{"compound": "monoclinic Rb2ThAu2Te4", "space_group": "C2/m", "method": "r²SCAN+SOC", "heat of formation [eV/atom]": -1.03}
{"compound": "orthorhombic YAgS2", "space_group": "Pmm2", "method": "HSE06", "remark": "doubtful: it includes the strain energy of another functional's geometry", "heat of formation [eV/atom]": -1.42}
{"compound": "orthorhombic Ga3AlAs4", "space_group": "Amm2", "method": "r2SCAN", "heat of formation [eV/atom]": -0.50}
{"compound": "monoclinic Nb2CdCl6", "space_group": "C2/m", "method": "rVV10", "heat of formation [eV/atom]": -1.26}
{"compound": "hexagonal TiMoS2Se2", "space_group": "P-6m2", "method": "rVV10", "heat of formation [eV/atom]": -0.95}
{"compound": "hexagonal ZrPdGa", "space_group": "P-6m2", "method": "r²SCAN+SOC", "heat of formation [eV/atom]": -0.76}
{"compound": "rhombohedral K3MoO3F3", "space_group": "R3", "method": "LDA", "heat of formation [eV/atom]": -2.74}
{"compound": "A15 Mo3Pt", "method": "LDA", "heat of formation [eV/atom]": -0.13}
{"compound": "cubic CdPd2Cu", "space_group": "Fm-3m", "method": "PBEsol", "heat of formation [eV/atom]": -0.25}
{"compound": "tetragonal Pt3Pd", "space_group": "I4/mmm", "method": "RPA@PBEsol", "remark": "doubtful: it includes the strain energy of another functional's geometry", "heat of formation [eV/atom]": -0.04}
{"compound": "tetragonal Zr4PdAu", "space_group": "P4/mmm", "method": "HSE06", "heat of formation [eV/atom]": -0.51}
{"compound": "tetragonal Mg4As2O", "space_group": "I4/mmm", "method": "MS-PBEl", "heat of formation [eV/atom]": -1.18}
{"compound": "tetragonal Sr2Cu2HgO2Se2", "space_group": "I4/mmm", "method": "r²SCAN+rVV10", "heat of formation [eV/atom]": -1.28}
{"compound": "VGe", "space_group": "P213", "method": "PBEsol", "heat of formation [eV/atom]": -0.34}
{"compound": "hexagonal LaYCu2O4", "space_group": "P-6m2", "system": "superlattice with a 2 + 2 repeat", "method": "SevenNet-l3i5 (machine-learned potential)", "heat of formation [eV/atom]": -2.34}
{"compound": "monoclinic HfPt2Ge3", "space_group": "Pm", "method": "MS-PBEl", "remark": "doubtful: it includes the strain energy of another functional's geometry", "heat of formation [eV/atom]": -0.40}
{"compound": "hexagonal TaTiN2", "space_group": "P-62m", "method": "r2SCAN", "heat of formation [eV/atom]": -1.45}
{"compound": "tetragonal Ti3Mn2Fe", "space_group": "P4/mmm", "method": "LDA", "remark": "doubtful: it includes the strain energy of another functional's geometry", "heat of formation [eV/atom]": -0.39}
{"compound": "Zr4Pd4Li3Ag", "space_group": "Imm2", "method": "r²SCAN+SOC", "remark": "doubtful: it includes the strain energy of another functional's geometry", "heat of formation [eV/atom]": -0.36}
{"compound": "RhPtNi2Ge2", "space_group": "P4mm", "method": "LDA", "remark": "doubtful: it includes the strain energy of another functional's geometry", "heat of formation [eV/atom]": -0.45}
{"compound": "orthorhombic GeSi5C2", "space_group": "Pmm2", "method": "SCAN+rVV10", "heat of formation [eV/atom]": 0.21}
{"compound": "tetragonal NbPd5Zn", "space_group": "P4/mmm", "method": "TPSS", "heat of formation [eV/atom]": -0.38}
{"compound": "monoclinic Sr2YAgSe4", "space_group": "P2/m", "method": "r²SCAN+D3(BJ)", "remark": "doubtful: it includes the strain energy of another functional's geometry", "heat of formation [eV/atom]": -1.86}
{"compound": "NiCu2Zn", "space_group": "P4/mmm", "method": "optB86b-vdW", "heat of formation [eV/atom]": -0.13}